DFT results

The reaction [C2H5O]* + Hf(MeCp)2Me(OMe) → Me* + [C2H5O]Hf(MeCp)2(OMe) (Hf(MeCp)2Me(OMe) = methoxo(methyl)bis(methylcyclopentadienyl)hafnium) at a full inhibitor layer of ethanol (bound by EtOH → C2H5O* + ½ H2; 4.7 per nm²), less one molecule per cell, on bare Cu(111) (1.48 nm² cell, gas at 10 Pa) was studied in transition-state theory on rev-vdW-DF2//r2SCAN+rVV10 (remark: not checked against measurements; a higher saddle may lie on the way; an unconfirmed saddle; with estimated vibrations), where its Arrhenius E$_a$ of the reaction from the adsorbed state at 250 °C equals 1.06 eV, its base-10 logarithm of the unimolecular rate constant from the adsorbed state in s⁻¹ at 250 °C equals 1.4, its decadic logarithm of the reverse reaction rate constant, k in s⁻¹, at 250 °C equals -3.2 and its decadic logarithm of the reaction probability per incident molecule at 250 °C equals -10.9. the aqueous half-reaction [SeO2(OH)2] + 2 e⁻ ⇌ [SeO3]²⁻ + H2O was studied in LC-ωPBE-D3(BJ)/SMD//B3LYP-D4 with no outer waters and a literature proton hydration energy (remark: the same calculation in ωB97M-V/SMD missed its lab check; the method's mean absolute error on like measurements is 0.44 V), where its standard reduction potential E° versus the standard hydrogen electrode equals 0.52 V. Within GGA-PBEsol, perovskite SrTiO$_3$:Ba (3 Ba_Sr per 4 f.u.) (lowest arrangement found, (001) film at +2% biaxial strain, space group Pmm2) (remark: not checked against measurements; for one orientation of the dopants) is found to have a deformation energy vs. the unstressed lattice of 19.9 meV per formula unit and an average biaxial stress (+ tensile, − compressive) of 2.8 GPa. the reaction Rh(cod)Cp(g) + 26 HCOOH(g) → Rh(s) + 39 CO(g) + 43/2 H2(g) + 13 H2O(g) (cod: 1,5-cyclooctadiene) was studied in rev-vdW-DF2 (remark: this method missed its lab check, putting depositions too far uphill), where its ΔE$_{elec}$ of reaction equals 42.23 eV, its reaction free energy at 200 °C with each gas at 1 bar equals 3.93 eV, its reaction free energy at 300 °C with each gas at 1 bar equals -2.68 eV and its reaction free energy at 400 °C with each gas at 1 bar equals -9.31 eV.